{"formula": "tetragonal gold germanide (Au₈Ge)", "sg": "I4/mmm, #139", "case": "neutral antisite Ge on the Au sublattice (next to 10 Au and 2 Ge), 27-atom cell, Ge-rich growth conditions", "xc": "PBEsol", "ΔEf [eV]": 0.20}
{"formula": "monoclinic Ga₇P₂As₅", "sg": "Cm, #8", "case": "neutral antisite As on the P sublattice (site 2 of 2), 28-atom supercell, referenced to the pure elements", "xc": "LDA", "remark": "doubtful: it includes the strain energy of another functional's geometry", "ΔEf [eV]": 0.08}